Simulation summary

[TASK] monoclinic OsRuFe2P8 [C2/m, monoclinic], +2% axial strain in the [001] direction: theoretical band gap = 0.60 eV